crystal, symmetry, case, functional, result
rutile GeO2, P42/mnm, started as Pnnm, PBEsol on HSE06 bands + SOC, isotropically averaged electron mobility μ_e at room temperature 398.5 cm²/Vs; 300 K electron mobility parallel to the basal plane 349.3 cm²/Vs; electron mobility along the c axis at room temperature 496.8 cm²/Vs
ordered AlAs0.5Sb0.5, "P-4m2, tetragonal", "(001) biaxial strain, ε = -1%", PBEsol on HSE06 bands + SOC, "isotropically averaged electron mobility μ_e at room temperature 1451 cm²/Vs; average electron mobility μ_e parallel to the strain plane at room temperature 1487 cm²/Vs; electron drift mobility at room temperature, perpendicular to the strain plane 1380 cm²/Vs"